Computed values

crystal, symmetry, system, functional, result
Mo, Im-3m, "-2.25% biaxial strain in the (111) plane, other dimensions held", r2SCAN, average nearest-neighbor distance 2.676 Å; d_min(Mo–first shell) 2.676 Å; d_max from Mo to its first coordination shell 2.731 Å
NiSeTe, P2_13, external pressure of 2.5 GPa, LDA+U, cell volume per atom 17.2 Å^3/atom
CaZnSiGeN4, I-4, "(001) biaxial strain, ε = +1%", HSE06, strain component in the direction normal to (001) -1.826 %
GaAl4SbAs4, Imm2, -, HSE06, computed smallest valence-to-conduction band gap at the same k-point 1.488 eV
SrCaSn2O6, P4/mmm, -, PBEsol+D3, computed band-gap energy 1.73 eV
InSbSe4, C2/m, in the unit cell of RhSbSe4, rVV10, average nearest-neighbor distance 2.756 Å; average In-site bond length (6 nearest neighbors) 2.763 Å
CoPtPd2Si5, P3m1, +1.5% uniaxial strain along [0001], r2SCAN, lattice parameter a 3.715 Å; lattice constant c 11.51 Å; density 7.327 g/cc; average nearest-neighbor distance 2.353 Å; d_min(Co–first shell) 2.160 Å; d_max from Co to its first coordination shell 2.656 Å
NbPtNi2Al4, R3m, -, SevenNet-0 (machine-learned potential), formation energy from the elements -0.65 eV per atom